Computed values

1. Ni<sub>3</sub>Pt(10-10) surface (#166), 6.0 Å slab: r2SCAN surface energy 2.07 J/m2
2. Hf2TaNb3C6 (P-3m1), neutral Hf vacancy, 36-atom cell: r²SCAN+SOC density of states within about 0.4 eV of the Fermi level 0.256 states/eV per atom